DFT results

[DFT (r2SCAN)] IrCo4Ni2 (R3m), -2% biaxial strain in the (0001) plane: magnetization M = 1.31 μ_B/atom
[DFT (LDA)] VSe (P63/mmc), +1.2% biaxial strain in the (10-10) plane (remark: not the ground state): magnetization M = 1.33 μ_B/atom
[BEEF-vdW] VSeS (Pm): magnetization M = 0.25 μ_B/atom
[DFT (PBEsol)] TiCr2NbO8 (C222), at 4.5 GPa: magnetization M = 0.42 μ_B/atom
[DFT (PBEsol)] Ba2Ni3P3 (Immm) (remark: doubtful): magnetization M = 0.01 μ_B/atom
[r2SCAN+rVV10] MgV5O12 (C2), +2% uniaxial strain along [100], other dimensions held: magnetization M = 0.17 μ_B/atom
[WC] Ni5AuIn2 (I4/mmm), on the lattice of CoNi5In2: magnetization M = 0.05 μ_B/atom
[LDA+SOC] MgMnPt2N (P4/mmm) (remark: not the ground state): magnetization M = 0.41 μ_B/atom
[HISS] Fe4PtPd3 (P4/mmm), on the lattice of Fe4CoPd3: magnetization M = 1.80 μ_B/atom
[DFT (PBEsol)] CdSrCrSnO6 (F-43m): magnetization M = 0.19 μ_B/atom
[MGGAC] Mg2RuFeO6 (R3), R3 order with 100% unlike pairs (remark: doubtful: the result may owe much to the strain of another method's geometry): magnetization M = 0.80 μ_B/atom
[PBEsol+SOC] HfZrIr2Co2In2 (P-4m2): magnetization M = 0.25 μ_B/atom
[vdW-DF] MnFe2Pd2Ni7 (Pmm2), +3% biaxial strain in the (001) plane, other dimensions held: magnetization M = 1.21 μ_B/atom
[BEEF-vdW] Ti3Co5 (Cmmm), -0.5% uniaxial strain along [001]: magnetization M = 0.10 μ_B/atom
[DFT (r2SCAN)] MnCo2Pb (Fm-3m), +1.5% uniaxial strain along [001], other dimensions held: magnetization M = 1.41 μ_B/atom
[hybrid DFT (HSE06)] CrMn3P4 (Pm): magnetization M = 0.91 μ_B/atom